Calculated properties

bond scission of adsorbed SiHF3 that gives SiF3* and H* on platinum (111)
functional: rev-vdW-DF2
remark: this method missed its lab check; the path may rise further; it probably has a faster way to split; only an estimate, as no saddle converged
activation barrier from the adsorbed reactant: 0.37 eV
energy of the transition state relative to the gas-phase reactant: 0.15 eV

an NbOI2-type monolayer of HfOBr2, relaxed from a polar start
functional: r²SCAN+rVV10
remark: not checked against measurements; it has no polar well; another form is lower than the polar one
thickness between its outer atomic planes: 3.78 Å

h-boron nitride, nitrogen-on-boron antisite (N_B), at the measured lattice, charge -1, spin 1/2, about Cs symmetry, nucleus: N with 2 N at 1.42 Å, part of the defect and with the most spin
functional: r²SCAN on HSE06 geometries
remark: a lower, rearranged state exists
quadrupole coupling eQVzz/h of ¹⁴N: 4.86 MHz
net spin on the atom (in its Voronoi cell): 0.593 electrons

diamond (carbon), carbon–aluminum defect pair (C_i–Al_C), charge -2, Cs symmetry, local vibrational mode: the 3rd highest of 5 found about its light atoms, mostly of atoms other than the defect's C
functional: r2SCAN
remark: the defect has a further local mode, which wasn't calculated
share of the mode's kinetic energy (on a C 1.39 Å from the defect's C): 0.42
share of the mode's kinetic energy (on a nearby C, the highest in share of 4 such): 0.23
share of the mode's kinetic energy (on a nearby C, the 2nd highest in share of 4 such): 0.15
share of the mode's kinetic energy (on a C 1.32 Å from the defect's C): 0.09
share of the mode's kinetic energy (on a nearby C, the 3rd highest in share of 4 such): 0.03
share of the mode's kinetic energy (on a nearby C, the 4th highest in share of 4 such): 0.03

elementary step HfH(NH2)Cl* → HfHCl* + NH2* on HfN(100) with mixed Hf/N termination
functional: optB88-vdW//rev-vdW-DF2
remark: this method puts whole depositions too far uphill
reaction energy (each species adsorbed separately): 0.75 eV

gas-phase ligand-exchange reaction CuI + SiCl4 → CuCl + SiCl3I
functional: transition-state theory with Eckart tunneling on CCSD(T)//ωB97X-D3(BJ)
remark: not checked against measurements; its basis overbinds saddles with such heavy atoms, so the barrier is probably too low
log10 of the rate constant in cm³ molecule⁻¹ s⁻¹ (100 °C, high-pressure limit): -18.2
log10 of the rate constant in cm³ molecule⁻¹ s⁻¹ (200 °C, high-pressure limit): -17.2
log10 of the rate constant in cm³ molecule⁻¹ s⁻¹ (300 °C, high-pressure limit): -16.5
log10 of the rate constant in cm³ molecule⁻¹ s⁻¹ (400 °C, high-pressure limit): -16.1

clean Ta(110), ordered monolayer of the thiol C12H10S (R-SH → RS* + ½ H2, R = biphenyl-4-yl), packing density 3.72 molecules/nm², 2 per supercell
functional: BEEF-vdW on rev-vdW-DF2 geometries
remark: not checked against measurements; a packing with broken molecules is lower, so the layer may not last
reaction energy per molecule (from the uncoated surface and the gas, negative if favourable): -3.01 eV

gaseous GeMeF2, name: difluoro(methyl)germanium
functional: binary-encounter-Bethe (BEB) theory on G0W0 levels//ωB97X-D3(BJ)
remark: not checked against measurements
electron-impact ionization rate coefficient (Maxwellian electrons, kT = 2 eV): 1e-16 m³/s
electron-impact ionization rate coefficient (Maxwellian electrons, kT = 3 eV): 9.6e-16 m³/s
electron-impact ionization rate coefficient (Maxwellian electrons, kT = 5 eV): 7.5e-15 m³/s
electron-impact ionization rate coefficient (Maxwellian electrons, kT = 10 eV): 4.6e-14 m³/s